Simulation summary

formula & symmetry & system & theory & remark & result \\
\hline
non-crystalline In-Zn oxide of metal composition In:Zn = 5:1 & - & In atom (bonded to 6 O; 3.54 Å from the defect) at an O vacancy holding two H (charge 0; as two H on metals; the missing O was bonded to 4 In and 1 Zn; nearest metals Zn at 1.7 Å, In at 2.4 Å, In at 2.6 Å, In at 2.7 Å and In at 2.7 Å) & HSE06 on r²SCAN geometries & such values missed their lab check, which had only other elements; a learned potential made the glass & quadrupole coupling C_Q of ¹¹⁵In -226 MHz \\
B2 RuAl & Pm-3m & Hf on Ru's site & DFT-r2SCAN & not checked against measurements & isotropic principal value of the elastic dipole (positive if it expands the crystal) 13.4 eV \\
cristobalite-like GeSe2 & I-42d & Cl_{Se} & DD-RSH-CAM & a charge may not be stable; this method missed its lab check on levels & zero phonon line (hole capture at charge 0) 1.60 eV; relaxation energy (hole capture at charge 0) 0.90 eV; mean phonon energy (hole capture at charge 0) 18 meV; lower bound on the Huang Rhys factor (hole capture at charge 0) 51.2; classical barrier to nonradiative capture (hole capture at charge 0) 0.14 eV; emission peak if radiative (hole capture at charge 0) 0.70 eV \\
dipolar dissociation (DD) channel e⁻ + TaCl2I → I⁻ + [TaCl2]⁺ + e⁻ (gas phase) & - & - & B2GP-PLYP-D3(BJ)//ωB97X-D3(BJ) & not checked against measurements; a ground state's spin is unsure & thermochemical threshold energy at 0 K 8.23 eV \\